DFT results

Within r2SCAN+rVV10, a surface Al atom (bonded to 5 O, and to F of the adsorbate; 2.0 Å below the adsorbate-free surface's top heavy atom) beside intact adsorbed SiMe3F on Al2O3 (amorphous, 7.2 surface OH per nm²) (surface coverage 0.90 nm⁻²) (remark: one small patch, and a learned potential made the glass; the surface is metastable, as it has a lower form) is found to have a shortest bond length Al-O of 1.82 Å, a longest bond length Al-O of 2.04 Å and a bond length Al-F (to the adsorbate) of 1.98 Å.